First-principles data

compound & space group & case & method & remark & result \\
\hline
HfS2 (P-3m1) with As on 1.04% of the S sites (3.1×10²⁰ cm⁻³) & - & bulk layered crystal, periodic array of neutral dopants, at the undoped r2SCAN+rVV10 lattice, no spin-orbit coupling & LAK on r²SCAN+rVV10 geometries & not checked against measurements & host-core-aligned shift of the conduction band minimum (CBM) with doping 0.007 eV; band-unfolding weight of the CBM state 99 %; As-projected weight of the conduction-band edge 0.1 %; conduction band edge spin splitting (minority minus majority) 0.004 eV \\
GaSb & - & antimony–gallium divacancy (v_Sb–v_Ga), charge 0, atom: Sb with 3 Ga at 2.63 to 2.65 Å, 2.3 Å from the defect & r2SCAN & - & ground-state q_Bader(Sb) -0.20 e; Sb Bader charge variation ΔQ with respect to the perfect lattice 0.11 e \\
a-InZnO (In:Zn = 2:1) & - & O atom (neighbours In at 2.16 Å (which has 5 O), In at 2.16 Å (6 O), In at 2.22 Å (5 O), In at 2.41 Å (6 O); 2.7 Å from the defect) at interstitial H (charge -1; as H on metal; nearest metals In at 1.9 Å, In at 1.9 Å, In at 2.5 Å, In at 3.1 Å and In at 3.4 Å) & LAK on r²SCAN geometries & such values missed their lab check; a learned potential made the glass; the structure isn't a minimum in HSE06; usually not the lowest form at this charge; includes a lasting rearrangement of the glass & ¹⁷O C_Q 2.93 MHz; η (EFG) 0.56 \\
monoclinic HfO2 & - & pair made of Nb incorporated on the Hf sublattice and C incorporated on the O sublattice (Nb_Hf–C_O), charge +3, on the O site with 3 Hf at 2.04 to 2.14 Å, atom: C with 2 O at 1.50 Å, 1 Nb at 2.02 Å and 2 Hf at 2.38 to 2.79 Å, part of the defect & PBEsol ΔSCF on r²SCAN geometries & such values missed their lab check & C 1s core-level shift with respect to the carbon interstitial in the +4 charge state -5.30 eV \\
Ga on Si's site near the interface of amorphous SiO2 on amorphous InGaZnO4 & - & 0.3 Å into the amorphous SiO2 from interface 2, at a site bonded to 4 O & HSE06 & one site in one model; involves a charge at which the stack's own anions bond to each other; this method missed its lab check & (+1/0) charge transition level above the VBM of amorphous InGaZnO4 0.52 eV; E_C − E_t (+1/0, a-InGaZnO4) 2.11 eV; (+1/0) charge transition level above the VBM of amorphous SiO2 1.66 eV; E_C − E_t (+1/0, a-SiO2) 5.82 eV \\
HfZrO4 & Pc & Ta on Hf's site next to a vacancy of O, polar orthorhombic phase, Hf and Zr in alternate (001) planes, charge 0, spin 1/2, on the O site with 2 Hf and 2 Zr at a mean 2.19 Å, about C1 symmetry, nucleus: Zr with 6 O at 2.07 to 2.36 Å, 3.27 Å from the atom with the most spin & HSE06 & hardly checked against measurements for such a metal; the isotropic part lacks core polarization & anisotropic component (A∥ − A_iso)/2 of the ⁹¹Zr hyperfine tensor -2.23 MHz \\
heavily doped InSb (F-43m) with 1.56% substitution of In by Cd ([Cd] = 2.3×10²⁰ cm⁻³) & - & ordered neutral dopants, r2SCAN+rVV10 lattice parameters of the pristine host, spin-orbit coupling neglected & LAK on r²SCAN geometries & not checked against measurements & depth of the Fermi level below the VBM 0.124 eV; CBM position above E_F 0.460 eV \\
amorphous SiO2 with one OH group to six Si (modelled as Si36O75H6) & - & one NO molecule, at one cell's bottleneck, in a ring of 7 Si and 7 O atoms, centred 2.02 Å from the nearest atom of the undisturbed glass, closest contact O to H 2.38 Å & transition-state theory on r²SCAN+rVV10 & not checked against measurements; the glass is a bond-switching model; the search can miss sites where the gas takes an electron or reacts; the top is approximate, as no saddle converged; uncertain by an order of magnitude or more; a real film may be far more permeable & log10 P at 25 °C for that cell (dilute-gas permeability P in mol/(m·s·Pa)) -29.0; log10 P at 200 °C for that cell (dilute-gas permeability P in mol/(m·s·Pa)) -23.9; log10 P at 400 °C for that cell (dilute-gas permeability P in mol/(m·s·Pa)) -21.2 \\
reaction Hf(CpH)* → Hf* + CpH* on Hf/N-terminated HfN(100) & - & - & harmonic transition-state theory on optB88-vdW//rev-vdW-DF2 & the same calculation in rev-vdW-DF2 missed its lab check on barriers; DFT didn't follow the whole path & 200 °C forward rate constant, log10(k/s⁻¹) -10.7; 300 °C forward rate constant, log10(k/s⁻¹) -6.8; 400 °C forward rate constant, log10(k/s⁻¹) -4.0; log10 of the site-normalized backward rate constant in s⁻¹ at unit coverages, 300 °C 1.3 \\
amorphous mixed oxide of indium, gallium and zinc in the atomic proportions 1:4:1 & - & In atom (bonded to 5 O and 1 H; to 5 O without the defect; 2.10 Å from the defect) at interstitial H (charge -1; as H on metal; nearest metals In at 1.9 Å, In at 2.1 Å, Ga at 2.8 Å, In at 3.0 Å and Ga at 3.0 Å) & HSE06 on r²SCAN geometries & such values missed their lab check, which had only other elements; a learned potential made the glass; usually not the lowest form at this charge & QCC C_Q for In-115 127 MHz \\
InGaZnO4 & P2/m & Li on Zn's site next to Sn on In's site, with its cations ordered, on the In site with 6 O neighbours at a mean 2.19 Å, net spin 1 μB at charge +1 and 0 μB at charge 0, in a metastable form at charge +1 & DD-r²SCAN & the pair isn't bound at some charges; such barriers missed their lab check, and real ones can be far lower & electron capture barrier E_b (classical, CCD, initial charge state q = +1) 0.65 eV \\
gaseous Te(NH2)(NEt2) & - & name: amido(diethylamido)tellurium & CCSD(T)//ωB97X-D3(BJ) & not checked against measurements; the ion is at best metastable & IE_ad 7.10 eV \\